compound; space group; case; method; remark; isotropic ²⁷Al hyperfine coupling a [MHz]; axial ²⁷Al hyperfine coupling b (A∥ = a + 2b) [MHz]
α-Al₂O₃; R3̄c; defect pair of a vacant Al site and a Cl-on-O substitution, charge +1, spin 1/2, about C1 symmetry, nucleus: Al with 6 O at 1.81 to 2.01 Å, 1.92 Å from the atom with the most spin; PBEsol on HSE06 geometries; "the ground state is unsure; the isotropic part lacks core polarization"; -12.9; 0.59